DFT results

- YPrO3 in Pnma, orthorhombic: DD-r²SCANH (remark: 4f levels left out) excess of the least direct gap over the band gap by DD-r2SCANH 0.00 eV
- defect chalcopyrite Ga2ZnTe4: DD-r²SCANH with spin-orbit coupling excess of the least direct gap over the band gap by DD-r2SCANH 0.21 eV
- P4O6S4 in I-4c2: DD-r²SCANH excess of the least direct gap over the band gap by DD-r2SCANH 0.00 eV
- Pb2TeO5 in C2/c: DD-r²SCANH with spin-orbit coupling excess of the least direct gap over the band gap by DD-r2SCANH 0.27 eV
- AuCl in I4_1/amd, tetragonal: DD-r²SCANH with spin-orbit coupling excess of the least direct gap over the band gap by DD-r2SCANH 0.00 eV
- NaCuO in I4/mmm: DD-r²SCANH with spin-orbit coupling excess of the least direct gap over the band gap by DD-r2SCANH 0.18 eV
- SnMgCu2S4 in I-42m, tetragonal: DD-r²SCANH with spin-orbit coupling excess of the least direct gap over the band gap by DD-r2SCANH 0.00 eV
- Ba3SiO5 in I4/mcm, tetragonal: DD-r²SCANH with spin-orbit coupling excess of the least direct gap over the band gap by DD-r2SCANH 0.03 eV
- ZnK2Te2 in Ibam, orthorhombic: DD-r²SCANH with spin-orbit coupling excess of the least direct gap over the band gap by DD-r2SCANH 0.22 eV
- CuAgI2 in I-42d, tetragonal: DD-r²SCANH with spin-orbit coupling excess of the least direct gap over the band gap by DD-r2SCANH 0.00 eV
- InBiS3 in P2_1/m, monoclinic: DD-r²SCANH with spin-orbit coupling excess of the least direct gap over the band gap by DD-r2SCANH 0.13 eV
- Li5AlCl8 in Cmmm: DD-r²SCANH excess of the least direct gap over the band gap by DD-r2SCANH 0.08 eV